Within DD-PBE0, tetragonal Al2 Ga1 P3 in I$\bar{4}$m2, tetragonal is found to have a theoretical bandgap energy of 2.15 eV. Within HSE03, cubic Ca1 Cu4 In1 in F$\bar{4}$3m, cubic (under uniaxial strain of -0.75% in the [001] direction) is found to have a theoretical bandgap energy of 0.00 eV. Within r2SCAN+SOC, orthorhombic Ag1 Cu1 La4 Mg6 in Fmm2, orthorhombic is found to have a theoretical bandgap energy of 0.00 eV. tetragonal Ag2 Ca1 Si2 in I4/mmm, tetragonal was studied in HSEsol, where its theoretical bandgap energy equals 0.00 eV.